Cl-decorated O vacancy near the interface of amorphous SiO2 on amorphous InGaZnO4 (interface model 2), 0.5 Å into the amorphous InGaZnO4 from interface 2 by HSE06 hybrid DFT (remark: one site in one model; the defect moves or rebonds away from this site; a lower structure may be missing; includes a wider rearrangement of the stack; not checked against measurements) → chlorine binding energy (positive when bound, relative to the free atom) for EF at the top of the valence band of amorphous InGaZnO4 0.50 eV, Eb(Cl) at EF = midgap of a-InGaZnO4 (vs. free Cl atom, Eb > 0 means bound) 1.81 eV, binding energy with respect to atomic Cl (positive = exothermic binding) at EF = EC of amorphous InGaZnO4 3.12 eV
first transition state in the aqueous cleavage of the Si-O bond of Si(CH(CH3)2)(OH)2-OSiH3 (a cluster model of a low-k film or a silane's monolayer) by HF2⁻, 3 further explicit waters, etchant at 1 mol/L, associative path; at this point: Si-F forms by B3LYP-D4/C-PCM → r(Si–O_leaving) 1.687 Å, imaginary frequency magnitude 142 1/cm, length of the forming Si–F bond 2.200 Å, bond angle between the attacking and departing groups 170 °
a-InGaZnO (In:Ga:Zn = 2:3:1), Ga atom (with a share of the trapped electrons; neighbours O at 1.95, 1.98 and 2.02 Å; nearest metal In at 2.84 Å; 4.28 Å from the defect) at an O vacancy holding one H (charge -1; as H on metal; the missing O was bonded to 1 In and 2 Ga; nearest metals Ga at 1.6 Å, Ga at 2.2 Å, In at 2.5 Å, Ga at 2.7 Å and Ga at 3.5 Å) by r2SCAN meta-GGA (remark: a learned potential made the glass; it may ionize in a larger cell; metals trap two of the electrons, and in HSE06 such forms are almost never as stable as charge +1) → defect-induced increase in the s-electron population of the atom's sphere 0.17
(Zn, Sn)-codoped w-AlN with Zn on 12.5% and Sn on 12.5% of cation sites, stress-free, one quasi-random Al36Zn6Sn6N48 cell, single domain by r²SCAN+rVV10 (remark: not checked against measurements) → piezoelectric stress constant e33 1.46 C/m², piezoelectric stress constant e31 -0.62 C/m², piezoelectric stress constant e15 -0.37 C/m², e31,f -1.07 C/m²